Simulation summary

Crystal, System, Method, Remark, ¹⁷O quadrupolar coupling constant C_Q [MHz]
reduced-density amorphous InGaZnO4 (ρ = 4.75 g cm⁻³), "O atom (bonded to 2 Ga and 1 Zn at 1.86 to 1.94 Å), quenched, defect-free, sample ID 7", r2SCAN with semicore states, such values missed their lab check; a learned potential made the glass, 5.79